{"formula": "(100)-oriented CoCu5Al surface", "sg": "#107", "case": "slab thickness = 5.2 Å", "xc": "r2SCAN meta-GGA", "remark": "doubtful: the cells may differ in a second way, such as a distortion that only some of them made, so their differences needn't come from the stated change", "density of states within about 0.2 eV of the Fermi energy [states/eV per atom]": 0.489, "DOS spin polarization near EF [%]": -16.42, "maximum local spin moment [Bohr magnetons]": 1.988}
{"formula": "(110)-oriented TaPt surface", "sg": "#129", "case": "slab thickness = 11.8 Å", "xc": "SCAN+rVV10", "density of states within about 0.2 eV of the Fermi energy [states/eV per atom]": 0.605}
{"formula": "(100)-oriented V3W2Mo3 surface", "sg": "#71", "case": "slab thickness = 6.1 Å", "xc": "HISS", "density of states within about 0.2 eV of the Fermi energy [states/eV per atom]": 0.507}
{"formula": "Mg5In", "sg": "Amm2", "case": "(100) surface, 8.1 Å film", "xc": "HSE03", "remark": "doubtful", "density of states within about 0.2 eV of the Fermi energy [states/eV per atom]": 0.321}
{"formula": "(100)-oriented RuB surface", "sg": "#71", "case": "slab thickness = 4.3 Å", "xc": "r2SCAN+SOC", "density of states within about 0.2 eV of the Fermi energy [states/eV per atom]": 0.591}
{"formula": "(110)-oriented Ca3Mg2Al surface", "sg": "#123", "case": "slab thickness = 8.1 Å", "xc": "DFT (PBEsol)", "density of states within about 0.2 eV of the Fermi energy [states/eV per atom]": 0.905}
{"formula": "TiPd2In", "sg": "P63/mmc", "case": "(11-20) surface, 8.7 Å film", "xc": "HSE06 hybrid DFT", "density of states within about 0.2 eV of the Fermi energy [states/eV per atom]": 0.495}
{"formula": "Cs2BiF6", "sg": "Fm-3m", "case": "(111) surface, 5.4 Å film", "xc": "r2SCAN meta-GGA", "remark": "doubtful: the average over energy may be far from the value at the Fermi level itself, and can even change the other way", "density of states within about 0.2 eV of the Fermi energy [states/eV per atom]": 0.552}
{"formula": "Sr2ZnGeN", "sg": "#11", "xc": "HSE06 hybrid DFT", "density of states within about 0.2 eV of the Fermi energy [states/eV per atom]": 0.429}
{"formula": "(110)-oriented CsCl-type ScZn surface", "case": "slab thickness = 11.7 Å", "xc": "DFT (PBEsol)", "density of states within about 0.2 eV of the Fermi energy [states/eV per atom]": 1.035}
{"formula": "(110)-oriented Y5ScCu4 surface", "sg": "#123", "case": "slab thickness = 9.7 Å", "xc": "HSE06 hybrid DFT", "density of states within about 0.2 eV of the Fermi energy [states/eV per atom]": 0.796}
{"formula": "(10-10)-oriented Ca2Mg3Ag surface", "sg": "#194", "case": "slab thickness = 15.8 Å", "xc": "HSE06 hybrid DFT", "density of states within about 0.2 eV of the Fermi energy [states/eV per atom]": 0.605}
{"formula": "HfRuGa", "sg": "#189", "xc": "AM05", "density of states within about 0.2 eV of the Fermi energy [states/eV per atom]": 0.303}
{"formula": "WNi2", "sg": "#191", "xc": "HSE06 hybrid DFT", "density of states within about 0.2 eV of the Fermi energy [states/eV per atom]": 0.519, "Fermi-surface average of vF [10⁵ m/s]": 6.243}
{"formula": "In2GeSTe2", "sg": "I4mm", "case": "(110) surface, 11.8 Å film", "xc": "r2SCAN+SOC", "remark": "doubtful", "density of states within about 0.2 eV of the Fermi energy [states/eV per atom]": 0.285}
{"formula": "(100)-oriented Y8Al surface", "sg": "#139", "case": "slab thickness = 10.4 Å", "xc": "DFT (PBEsol)", "density of states within about 0.2 eV of the Fermi energy [states/eV per atom]": 1.726}
{"formula": "(100)-oriented U2Ni2Sn surface", "sg": "#127", "case": "slab thickness = 10.0 Å", "xc": "DFT (PBEsol)", "density of states within about 0.2 eV of the Fermi energy [states/eV per atom]": 1.825, "DOS spin polarization near EF [%]": 44.85, "maximum local spin moment [Bohr magnetons]": 1.178}
{"formula": "(010)-oriented WVO4 surface", "sg": "#31", "case": "slab thickness = 9.4 Å", "xc": "MVS", "density of states within about 0.2 eV of the Fermi energy [states/eV per atom]": 0.390, "DOS spin polarization near EF [%]": 81.10, "maximum local spin moment [Bohr magnetons]": 1.748}
{"formula": "Sr2MgAu", "case": "thin (110)-oriented layer, roughly 8 angstroms thick, using the ordered phase's crystallographic axes, outermost gold atoms replaced by copper", "xc": "HSE06 hybrid DFT", "remark": "doubtful", "density of states within about 0.2 eV of the Fermi energy [states/eV per atom]": 0.727}
{"formula": "Ca3Ir2Zn3", "sg": "Cmcm", "case": "(001) surface, 22.2 Å film", "xc": "DFT-LDA", "density of states within about 0.2 eV of the Fermi energy [states/eV per atom]": 0.302}
{"formula": "Sc2NiAl4Si2", "sg": "#139", "xc": "vdW-DF3-opt2", "density of states within about 0.2 eV of the Fermi energy [states/eV per atom]": 0.361}
{"formula": "(001)-oriented AuAgIn surface", "sg": "#129", "case": "slab thickness = 8.7 Å", "xc": "BEEF-vdW", "density of states within about 0.2 eV of the Fermi energy [states/eV per atom]": 0.327}
{"formula": "Ti4MoN4", "sg": "I4/m", "case": "(101) surface, 10.7 Å film", "xc": "WC", "density of states within about 0.2 eV of the Fermi energy [states/eV per atom]": 0.553}
{"formula": "Ni4S", "sg": "P-421c", "case": "(001) surface, 10.0 Å film", "xc": "MS1", "density of states within about 0.2 eV of the Fermi energy [states/eV per atom]": 1.095}
{"formula": "(001)-oriented ZrTi2V2N5 surface", "sg": "#139", "case": "slab thickness = 10.6 Å", "xc": "optB88-vdW", "density of states within about 0.2 eV of the Fermi energy [states/eV per atom]": 0.682}
{"formula": "(101)-oriented Ta5Fe surface", "sg": "#123", "case": "slab thickness = 12.1 Å", "xc": "mBEEF", "density of states within about 0.2 eV of the Fermi energy [states/eV per atom]": 0.921, "DOS spin polarization near EF [%]": -0.33, "maximum local spin moment [Bohr magnetons]": 1.646}
{"formula": "(001)-oriented NbCoSi surface", "sg": "#129", "case": "slab thickness = 12.3 Å", "xc": "HSE06 hybrid DFT", "density of states within about 0.2 eV of the Fermi energy [states/eV per atom]": 0.293}
{"formula": "(100)-oriented TiWNi2Si2 surface", "sg": "#11", "case": "slab thickness = 12.1 Å", "xc": "optB86b-vdW", "density of states within about 0.2 eV of the Fermi energy [states/eV per atom]": 0.700}
{"formula": "(100)-oriented TiMnSb surface", "sg": "#129", "case": "slab thickness = 8.1 Å", "xc": "DFT (PBEsol)", "density of states within about 0.2 eV of the Fermi energy [states/eV per atom]": 0.857, "DOS spin polarization near EF [%]": -16.81, "maximum local spin moment [Bohr magnetons]": 1.612}
{"formula": "Mg2NbPd3", "sg": "#123", "xc": "r2SCAN meta-GGA", "density of states within about 0.2 eV of the Fermi energy [states/eV per atom]": 0.381}
{"formula": "(10-10)-oriented Hf2Ni4ZnAl surface", "sg": "#164", "case": "slab thickness = 7.0 Å", "xc": "DFT (PBEsol)", "density of states within about 0.2 eV of the Fermi energy [states/eV per atom]": 0.607}
{"formula": "PdZrAs2", "case": "thin (100)-oriented layer, roughly 8 angstroms thick, using the ordered phase's crystallographic axes, outermost palladium atoms replaced by zinc", "xc": "r2SCAN meta-GGA", "density of states within about 0.2 eV of the Fermi energy [states/eV per atom]": 0.487}